gas-phase reaction Y(iPr-fmd)3 + HF → YF(iPr-fmd)2 + HiPr-fmd, iPr-fmd: N,N'-diisopropylformamidinato | PBE0-D3(BJ) (remark: not checked against measurements) | enthalpy of reaction at 298 K: -22.4 kJ/mol | entropy of reaction at 298 K and 1 bar: 90 J/(mol K)
gas-phase reaction Hf(NEtMe)4 → Hf(NHMe)(NEtMe)3 + C2H4 | ωB97M(2)//PBE0-D3(BJ) (remark: not checked against measurements) | enthalpy of reaction at 298 K: 80.7 kJ/mol
the gas-phase reaction SiI3OCH(CH2N(CH3)2)(CH3) → SiIOCH(CH2N(CH3)2)(CH3) + I2 | rev-vdW-DF2//PBE0-D3(BJ) (remark: not checked against measurements) | enthalpy of reaction at 298 K: 189.5 kJ/mol
gas-phase reaction Rh(acac)3 → Rh(acac)2(CH3) + CH3C(O)CHCO, acac: acetylacetonate | r2SCAN-D4//PBE0-D3(BJ) (remark: not checked against measurements) | enthalpy of reaction at 298 K: 209.3 kJ/mol
gas-phase reaction GaMe2(OEt) → GaHMe2 + MeCHO | ωB97M(2)//PBE0-D3(BJ) (remark: not checked against measurements) | enthalpy of reaction at 298 K: 133.7 kJ/mol
gas-phase reaction SiI3OC(CH3)(CHC(CH3)(O)) → SiI2OC(CH3)(CHC(CH3)(O)) + I | rev-vdW-DF2//PBE0-D3(BJ) | enthalpy of reaction at 298 K: 145.0 kJ/mol
gas-phase reaction SiH2I2 → SiI2 + H2 | r2SCAN-D4//PBE0-D3(BJ) (remark: not checked against measurements) | enthalpy of reaction at 298 K: 140.8 kJ/mol
gas-phase reaction SiCl3CH2CHCH2 → CH2CHCH2Cl + SiCl2 | optB88-vdW//PBE0-D3(BJ) (remark: not checked against measurements) | enthalpy of reaction at 298 K: 279.0 kJ/mol
the gas-phase reaction GaMe2(NHEt) → GaHMe2 + HN=CHMe | CCSD(T)//PBE0-D3(BJ) (remark: not checked against measurements) | enthalpy of reaction at 298 K: 141.6 kJ/mol
gas-phase oxidative addition Ru(C2H5)Cp(CO) + H2O → RuH(C2H5)Cp(OH)(CO) | PBE0-D3(BJ)//ωB97X-D3(BJ) (remark: the same calculation in ωB97M-V missed its lab check on transition metals' reaction enthalpies; a species has a lower, rearranged form) | ΔH$_{rxn}$ at 298 K: 72.8 kJ/mol
SiCl$_4$ + Si$_2$H$_6$ → SiH$_3$SiCl$_3$ + SiH$_3$Cl (silylation, gas phase) | ωB97M-V//ωB97X-D3(BJ) (remark: not checked against measurements) | ΔH$_{rxn}$ at 298 K: -1.9 kJ/mol | ΔG$_r$ at 1 bar and 100 °C: -8.5 kJ/mol | ΔG$_r$ at 1 bar and 200 °C: -9.8 kJ/mol | ΔG$_r$ at 1 bar and 300 °C: -10.9 kJ/mol | ΔG$_r$ at 1 bar and 400 °C: -12.0 kJ/mol
gas-phase reaction Ti(vinyl)4 → TiH(vinyl)3 + C2H2 | CCSD(T)//PBE0-D3(BJ) (remark: not checked against measurements) | enthalpy of reaction at 298 K: 153.1 kJ/mol
gas-phase reaction SiH(CH3)3 → Si(CH3)3 + H | r2SCAN+rVV10//PBE0-D3(BJ) (remark: not checked against measurements) | enthalpy of reaction at 298 K: 375.8 kJ/mol
the gas-phase reaction Al(acac)I2 → AlI2 + acac, acac: acetylacetonate | rev-vdW-DF2//PBE0-D3(BJ) (remark: not checked against measurements) | enthalpy of reaction at 298 K: 528.9 kJ/mol
the gas-phase insertion BCl3 + SiCl2 → BCl2SiCl3 | r2SCAN-D4//ωB97X-D3(BJ) | ΔH$_{rxn}$ at 298 K: -156.8 kJ/mol
gas-phase reaction HfI4 + cyclo[NHSiH2NHSiH2] → Hf(cyclo[NSiH2NHSiH2])I3 + HI, second reactant: a molecular model of a silazane ring of two Si; surface modeled: silicon nitride | r2SCAN-D4//ωB97X-D3(BJ) (remark: not checked against measurements; a structure keeps a stray imaginary mode) | ΔH$_{rxn}$ at 298 K: 26.0 kJ/mol
gas-phase reaction Ni(acac)2 + H2 → NiH(acac) + Hacac, acac: acetylacetonato | CCSD(T)//PBE0-D3(BJ) (remark: not checked against measurements; a ground state's spin is unsure; the program warned about an electronic state) | enthalpy of reaction at 298 K: 187.0 kJ/mol
gas-phase reaction TeHI → Te + HI | ωB97M(2)//PBE0-D3(BJ) (remark: not checked against measurements; spin-orbit coupling is treated only roughly) | enthalpy of reaction at 298 K: 139.7 kJ/mol
the gas-phase reaction CH3CH(CH3)NC(CH3)NC(CH3)CH3 → CH3C(CH3)NC(CH3)NH + CH3CHCH2 | CCSD(T)//PBE0-D3(BJ) (remark: not checked against measurements) | enthalpy of reaction at 298 K: 81.8 kJ/mol
Zn(C$_2$H$_5$)$_2$ + SiHCl$_3$ → Zn(SiCl$_3$)(C$_2$H$_5$) + C$_2$H$_6$ (silylation, gas phase) | r2SCAN-D4//ωB97X-D3(BJ) (remark: not checked against measurements) | ΔH$_{rxn}$ at 298 K: -58.4 kJ/mol
formation of W(SiH$_3$)(OH)F$_4$ from WOF$_4$ and SiH$_4$ via gas-phase addition | r2SCAN-D4//ωB97X-D3(BJ) (remark: not checked against measurements) | ΔH$_{rxn}$ at 298 K: 110.5 kJ/mol
the gas-phase reaction AlEt2Cl + NH3 → AlEt2(NH2) + HCl | ωB97M(2)//PBE0-D3(BJ) (remark: not checked against measurements) | enthalpy of reaction at 298 K: 72.9 kJ/mol
gas-phase ligand-exchange reaction TiBr$_4$ + Al(C$_2$H$_5$)$_3$ → Ti(C$_2$H$_5$)Br$_3$ + Al(C$_2$H$_5$)$_2$Br | CCSD(T)//ωB97X-D3(BJ) (remark: not checked against measurements) | ΔH$_{rxn}$ at 298 K: -29.7 kJ/mol
gas-phase reaction CH3CH(CH3)NCHCHO → CH3C(CH3)NCHCHO + H | PBE0-D3(BJ) (remark: not checked against measurements) | enthalpy of reaction at 298 K: 298.8 kJ/mol | entropy of reaction at 298 K and 1 bar: 124 J/(mol K)
gas-phase reaction GeMe3(OiPr) → GeHMe3 + Me2CO | PBE0-D3(BJ) (remark: not checked against measurements) | enthalpy of reaction at 298 K: 90.7 kJ/mol | entropy of reaction at 298 K and 1 bar: 169 J/(mol K)
gas-phase reaction Ta(iBu)Cl4 → TaHCl4 + Me2C=CH2 | PBE0-D3(BJ) (remark: not checked against measurements) | enthalpy of reaction at 298 K: 110.6 kJ/mol | entropy of reaction at 298 K and 1 bar: 170 J/(mol K)
gas-phase oxidative addition MoCp2 + CH3OH → MoH(CH3O)Cp2 | PBE0-D3(BJ)//ωB97X-D3(BJ) (remark: the same calculation in ωB97M-V missed its lab check on transition metals' reaction enthalpies) | ΔH$_{rxn}$ at 298 K: -80.7 kJ/mol
gas-phase reaction SiH2Cl2 → SiHCl2 + H | PBE0-D3(BJ) (remark: not checked against measurements) | enthalpy of reaction at 298 K: 362.4 kJ/mol | entropy of reaction at 298 K and 1 bar: 124 J/(mol K)
the gas-phase reaction Ti(OtBu)4 → Ti(OH)(OtBu)3 + Me2C=CH2 | PBE0-D3(BJ) (remark: not checked against measurements) | enthalpy of reaction at 298 K: 82.1 kJ/mol | entropy of reaction at 298 K and 1 bar: 195 J/(mol K)
gas-phase reaction MoOF3 + NH3 → MoOF2(NH2) + HF | PBE0-D3(BJ) (remark: not checked against measurements) | enthalpy of reaction at 298 K: 21.4 kJ/mol | entropy of reaction at 298 K and 1 bar: -14 J/(mol K)
the gas-phase reaction Zn(iPr)2 + NH3 → Zn(iPr)(NH2) + C3H8 | ωB97M-V//PBE0-D3(BJ) (remark: not checked against measurements) | enthalpy of reaction at 298 K: -57.2 kJ/mol | reaction free energy at 298 K and 1 bar: -65 kJ/mol | reaction free energy at 500 K and 1 bar: -72 kJ/mol | reaction free energy at 700 K and 1 bar: -78 kJ/mol
gas-phase reaction SiCl3N(C(CH3)(NCH3))(CH3) → CH3NC(CH3)NCH2 + SiHCl3 | PBE0-D3(BJ) (remark: not checked against measurements) | enthalpy of reaction at 298 K: 227.6 kJ/mol | entropy of reaction at 298 K and 1 bar: 186 J/(mol K)